Computed values

formula & symmetry & system & functional & strain perpendicular to the (110) plane [%] \\
\hline
Pt1 Rh1 & P4/mmm & -1.6% biaxial strain parallel to (110) & DFT (PBEsol) & 1.762 \\